Calculated properties

According to r²SCAN ΔSCF on r²SCAN+rVV10 geometries, a surface In atom (bonded to 4 O, and to Cl of the adsorbate; 0.8 Å below the adsorbate-free surface's top heavy atom) beside reacted TiCl4 (split into Cl3Ti (on In and O) and Cl (on In)) on (111)-oriented bixbyite In2O3 with a bare surface (adsorbed at a surface density of 0.56 × 10¹⁴ per cm²) (remark: its lab check passed, but had no case like this; its calibration, in a metal, may not carry over; other products may be lower) has an In 3d5/2 binding energy (referenced to the vacuum level of the adsorbate-free surface, calibrated to one measured line) of 449.61 eV.